First-principles data

B2 MnRh by GW (G0W0 from PBEsol) → DOS within ~0.2 eV of EF 0.799 states/eV per atom, spin polarisation near the Fermi level 82.55 %
rhombohedral ScInSe2 (space group R-3m) by PBEsol → formation energy per atom -1.18 eV atom⁻¹
Ga2AlBSb4 (space group P3m1) by r2SCAN (remark: metallic, and in good metals electrons carry most of the heat; the lattice part leaves out scattering by electrons, so may be too high) → lowest optical-branch frequency at the BZ center (negative for an imaginary mode) 40.09 cm-1, orientation-averaged phonon thermal conductivity at room temperature 17.75 W/m-K, in-plane (⊥ c) lattice thermal conductivity at room temperature 19.94 W/m-K, κl,avg (300 K, no isotope scattering) 18.29 W/m-K
monoclinic PbSn5Se6 (space group C2/m) by r2SCAN → volumetric mass density 6.397 g/cc, average nearest-neighbor distance 2.990 Å, lattice parameter a 7.403 Å, unit-cell edge length b 12.81 Å, c lattice constant 7.399 Å, conventional-cell β 109.5 degrees
monoclinic Cs4HCl2Br (space group P2/m) by r2SCAN+D4 → low-frequency dielectric constant 7.0
rhombohedral AgAlSe2 (space group R-3m) by PBEsol (remark: without LO-TO splitting) → top zone-centre optical mode 372 cm-1
monoclinic Ca4Pt (space group P2/m) by r2SCAN → DOS within ~0.2 eV of EF 0.651 states/eV per atom, GH 6.90 GPa, polycrystalline Young's modulus (Hill) 18.53 GPa, ν_VRH 0.343, longitudinal wave velocity of the polycrystalline aggregate 3.006 km s⁻¹, aggregate shear-wave velocity VS 1.469 km s⁻¹
LiYTeSe (space group R3m) by r2SCAN+D3(BJ) → calculated direct band gap 2.557 eV
orthorhombic Ta2Nb3Bi (space group Amm2) by r2SCAN → formation energy per atom 0.10 eV atom⁻¹
SrCu2 (space group P6/mmm) by HSE06 → elastic stiffness c13 28.44 GPa, elastic stiffness c33 48.94 GPa, elastic stiffness c44 23.18 GPa, ν_VRH 0.293, longitudinal wave velocity of the polycrystalline aggregate 3.638 km s⁻¹, aggregate shear-wave velocity VS 1.969 km s⁻¹
CaGeF6 (space group R-3m) by SevenNet-0 (machine-learned potential) (remark: without LO-TO splitting) → top zone-centre optical mode 609 cm-1
tetragonal RuIrGa2 (space group P4/mmm) by r2SCAN+rVV10 → DOS within ~0.4 eV of EF 0.403 states/eV per atom